Relaxed structures from a DFT study of an O vacancy in amorphous In-Ga oxide (In:Ga = 3:1)

They can include metastable forms and reference structures, such as a clean host or a free molecule. Learned potentials proposed many of the starting structures, and made any amorphous part.

A periodic cell (Ga18In54O107, charge +2), relaxed in r2SCAN:
179
Lattice="13.3473 0 0 0 13.3473 0 0 0 13.3473" pbc="T T T"
In 10.264 4.506 0.01
In 5.827 9.865 0.031
In 8.322 12.091 0.049
O 10.314 0.306 0.197
O 3.633 4.876 0.229
In 8.036 7.016 0.228
Ga 5.511 5.223 0.405
O 7.449 0.658 0.476
O 1.919 1.663 0.836
In 3.794 2.723 0.826
O 5.804 3.443 0.767
In 10.448 9.932 0.836
O 4.424 0.668 0.897
In 1.828 5.822 1.036
In 0.277 11.009 1.059
In 2.994 9.129 1.234
O 9.501 6.021 1.264
O 13.328 6.887 1.349
O 6.874 11.055 1.376
In 0.087 2.543 1.549
O 11.612 3.895 1.484
O 6.355 6.474 1.461
In 2.626 13.159 1.64
In 7.455 2.465 1.662
O 8.972 8.646 1.76
O 9.513 11.636 1.832
O 5.013 9.242 2.015
O 3.284 11.177 1.985
O 3.054 7.148 2.15
Ga 10.423 13.288 2.156
O 11.943 10.079 2.269
O 11.803 1.28 2.424
O 1.284 9.486 2.434
O 1.042 4.437 2.454
O 0.821 12.331 2.613
Ga 9.659 7.164 2.691
In 12.468 5.351 2.848
O 9.102 1.089 2.881
O 8.518 3.797 2.942
In 8.061 10.282 2.931
In 5.189 11.35 2.927
O 3.65 2.963 2.983
In 12.962 8.322 2.999
In 5.623 7.524 3.074
In 10.395 2.787 3.246
O 6.355 1.704 3.322
O 11.332 7.072 3.316
O 0.965 1.882 3.437
O 4.017 13.22 3.541
Ga 4.593 1.624 3.759
In 1.982 10.946 3.833
O 11.31 12.474 3.784
In 13.105 0.315 3.903
O 6.957 11.831 3.922
Ga 7.637 5.035 3.964
O 8.501 6.695 4.014
O 5.87 5.576 4.054
In 2.437 7.045 4.112
O 6.822 8.958 4.078
Ga 11.372 10.683 4.077
In 1.974 3.487 4.209
O 11.868 3.866 4.194
In 7.625 0.397 4.281
O 0.422 6.677 4.295
O 9.635 10 4.357
O 12.782 9.662 4.72
O 4.016 10.858 4.698
O 4.314 7.679 4.832
O 2.82 5.228 5.137
O 2.078 9.092 5.2
O 1.682 12.491 5.252
O 4.085 1.612 5.608
O 10.131 2.17 5.569
In 7.853 7.991 5.555
Ga 3.92 9.295 5.604
O 7.987 4.539 5.68
Ga 9.123 11.007 5.836
In 3.862 12.768 5.765
O 8.726 12.802 5.83
O 12.559 0.799 5.882
In 4.793 5.696 5.858
O 7.172 1.803 6.103
In 11.991 3.127 6.155
O 0.735 3.633 6.152
In 0.329 5.794 6.244
Ga 0.493 9.245 6.179
Ga 8.634 2.95 6.308
O 10.863 11.265 6.401
In 10.677 0.15 6.541
O 11.665 5.369 6.56
O 5.782 12.491 6.624
O 6.373 6.971 6.733
O 8.057 9.853 6.792
In 0.546 12.727 6.968
In 5.192 2.383 7.159
O 9.031 7.147 7.169
O 0.408 7.72 7.164
O 4.567 9.615 7.249
O 5.577 4.396 7.433
O 0.353 10.632 7.359
In 7.407 0.311 7.555
In 7.705 5.43 7.591
Ga 10.766 6.55 7.569
O 3.792 6.476 7.715
In 6.231 10.822 7.811
O 2.865 12.483 7.829
O 8.838 3.699 7.958
O 0.963 1.137 8.13
O 11.225 8.329 8.146
O 9.449 0.735 8.165
In 5.215 7.96 8.235
In 11.803 10.662 8.224
O 11.97 2.743 8.324
O 0.835 5.344 8.278
O 12.067 12.782 8.265
In 1.093 3.298 8.352
O 3.319 2.497 8.526
In 8.996 8.907 8.536
Ga 2.674 0.784 8.659
O 5.812 1.203 8.751
Ga 2.294 6.299 8.776
O 7.639 12.037 8.872
O 6.921 8.944 9.067
O 10.43 5.629 9.162
In 13.097 8.012 9.224
In 10.331 3.508 9.429
In 5.006 5.211 9.396
O 10.034 10.673 9.384
In 12.614 1.024 9.536
O 7.088 5.87 9.568
O 1.765 7.795 9.645
O 5.09 11.275 9.562
Ga 3.344 11.686 9.574
In 9.598 12.716 9.72
O 2.991 4.991 9.901
O 4.746 7.422 10.234
O 12.618 9.925 10.183
O 3.097 0.126 10.343
In 4.58 2.04 10.421
O 0.563 2.666 10.394
O 9.374 8.091 10.447
O 2.359 10.446 10.433
In 6.404 12.595 10.504
O 8.755 2.792 10.59
O 5.602 3.788 10.715
Ga 10.441 6.559 10.741
In 6.868 7.617 10.78
O 10.946 0.634 10.877
O 12.26 6.998 10.884
O 0.208 13.137 10.977
In 2.945 8.42 11.213
In 10.694 9.648 11.194
In 7.564 4.299 11.31
O 8.367 13.023 11.365
O 5.834 0.937 11.549
O 11.266 3.875 11.52
In 0.667 11.121 11.477
In 2.434 4.562 11.784
O 3.132 2.522 11.931
Ga 12.926 3.264 11.865
O 9.261 5.789 11.933
In 1.676 0.897 12.108
In 9.07 1.485 12.197
O 6.572 5.841 12.325
O 1.865 6.789 12.381
O 6.051 11.785 12.449
Ga 11.882 0.061 12.46
O 7.218 8.601 12.52
O 9.44 10.613 12.501
In 13.222 7.677 12.701
O 4.008 9.09 12.787
O 12.902 1.642 12.881
O 0.728 4.242 12.936
O 11.343 8.574 12.886
O 0.989 9.509 12.946
O 12.249 11.611 12.894
Ga 5.765 0.164 13.193
O 1.667 12.344 13.168
O 8.61 3.217 13.312

A periodic cell (Ga18In54O107, charge +2), relaxed in HSE06:
179
Lattice="13.3473 0 0 0 13.3473 0 0 0 13.3473" pbc="T T T"
O 8.611 3.197 0.044
In 10.241 4.489 0.002
In 5.815 9.845 0.047
In 8.306 12.068 0.066
O 10.246 0.338 0.215
O 3.617 4.857 0.229
In 8.003 6.976 0.216
Ga 5.495 5.202 0.412
O 7.428 0.646 0.5
O 1.906 1.664 0.846
O 5.776 3.434 0.814
In 10.414 9.89 0.846
O 4.404 0.667 0.867
In 3.775 2.714 0.855
In 1.812 5.842 1.005
In 0.276 11.036 1.033
O 9.47 6.012 1.254
O 13.327 6.904 1.33
In 3.006 9.125 1.264
O 6.314 6.483 1.445
O 6.878 11.017 1.377
In 0.073 2.554 1.527
O 11.618 3.908 1.463
In 2.634 13.147 1.629
In 7.428 2.468 1.704
O 8.962 8.635 1.779
O 9.505 11.625 1.827
O 5.016 9.227 2.038
O 3.298 11.171 1.989
O 3.009 7.151 2.148
O 11.948 10.071 2.225
Ga 10.392 13.285 2.171
O 11.773 1.289 2.397
O 1.034 4.461 2.43
O 1.281 9.514 2.418
O 0.829 12.342 2.607
Ga 9.654 7.146 2.686
In 12.463 5.349 2.835
O 9.096 1.084 2.923
In 8.059 10.28 2.946
In 5.185 11.343 2.937
O 3.625 2.922 3.005
O 8.511 3.784 2.974
In 12.978 8.321 2.975
In 5.649 7.522 3.09
In 10.385 2.787 3.238
O 6.346 1.679 3.345
O 11.346 7.074 3.26
O 0.889 1.936 3.432
O 4.011 13.202 3.531
O 11.328 12.46 3.733
Ga 4.584 1.595 3.781
In 1.992 10.959 3.821
In 13.081 0.33 3.866
O 6.95 11.837 3.897
Ga 7.673 5.032 4.01
Ga 11.378 10.674 4.014
O 5.914 5.593 4.073
O 8.546 6.684 4.052
In 2.437 7.022 4.109
O 6.859 8.93 4.087
In 1.947 3.51 4.179
O 11.806 3.9 4.192
In 7.622 0.387 4.305
O 0.426 6.674 4.301
O 9.646 10.034 4.352
O 12.759 9.644 4.693
O 4.018 10.843 4.696
O 4.304 7.67 4.824
O 2.856 5.21 5.099
O 2.068 9.09 5.191
O 1.721 12.465 5.263
O 4.122 1.554 5.629
O 10.141 2.174 5.621
In 7.862 7.979 5.579
Ga 3.904 9.284 5.6
O 8.013 4.522 5.718
O 12.554 0.763 5.846
In 4.799 5.692 5.847
In 3.873 12.736 5.784
O 8.73 12.796 5.832
Ga 9.148 11.007 5.851
O 7.189 1.786 6.129
O 0.702 3.665 6.122
In 11.973 3.157 6.151
Ga 0.474 9.253 6.159
In 0.294 5.822 6.253
Ga 8.64 2.932 6.367
O 10.859 11.292 6.439
In 10.683 0.16 6.57
O 11.653 5.381 6.588
O 5.793 12.45 6.635
O 6.374 6.957 6.736
O 8.086 9.841 6.8
In 0.549 12.74 6.939
In 5.198 2.365 7.165
O 9.02 7.141 7.199
O 0.385 7.74 7.165
O 4.597 9.587 7.229
O 0.33 10.647 7.324
O 5.568 4.378 7.398
In 7.402 0.279 7.562
In 7.703 5.43 7.598
Ga 10.755 6.556 7.602
O 3.809 6.45 7.741
In 6.243 10.8 7.825
O 2.875 12.487 7.839
O 8.817 3.702 8.014
O 0.984 1.159 8.084
O 9.431 0.705 8.177
O 0.889 5.334 8.239
In 5.22 7.948 8.23
O 11.216 8.329 8.159
In 11.813 10.706 8.237
O 12.1 12.808 8.247
O 11.944 2.727 8.317
In 1.098 3.296 8.312
O 3.326 2.5 8.524
In 9.011 8.915 8.556
Ga 2.672 0.787 8.666
O 5.829 1.199 8.737
Ga 2.297 6.315 8.801
O 7.637 12.025 8.894
O 6.931 8.921 9.062
O 10.43 5.628 9.188
In 13.092 8.053 9.227
In 4.979 5.17 9.342
O 10.046 10.694 9.395
In 12.66 1.018 9.536
In 10.345 3.513 9.453
O 7.04 5.882 9.561
O 1.752 7.81 9.65
O 5.106 11.251 9.566
Ga 3.367 11.695 9.57
In 9.601 12.726 9.744
O 3.003 5.036 9.944
O 4.725 7.47 10.227
O 12.617 9.957 10.17
O 3.214 0.143 10.315
O 0.551 2.711 10.35
In 4.607 1.999 10.42
O 2.385 10.459 10.441
O 9.401 8.115 10.456
In 6.411 12.553 10.522
O 5.612 3.762 10.647
O 8.779 2.822 10.655
Ga 10.446 6.579 10.754
In 6.805 7.628 10.779
O 0.443 13.146 10.811
O 11.011 0.58 10.857
O 12.261 7.035 10.883
In 7.549 4.344 11.224
In 2.939 8.444 11.217
In 10.704 9.669 11.194
In 0.682 11.163 11.45
O 8.374 13.012 11.385
O 5.888 0.921 11.544
O 11.275 3.897 11.528
Ga 12.932 3.273 11.837
In 2.45 4.514 11.786
O 3.147 2.492 11.929
O 9.251 5.788 11.927
In 1.697 0.883 12.117
In 8.928 1.487 12.252
O 6.555 5.804 12.325
O 1.855 6.827 12.39
Ga 11.791 0.118 12.517
O 7.187 8.566 12.525
O 9.461 10.626 12.516
O 6.052 11.771 12.467
In 13.227 7.714 12.694
O 12.908 1.633 12.839
O 3.988 9.104 12.81
O 0.743 4.233 12.91
O 11.351 8.604 12.876
O 0.942 9.561 12.916
O 12.302 11.715 12.854
Ga 5.757 0.156 13.187
O 1.693 12.357 13.174
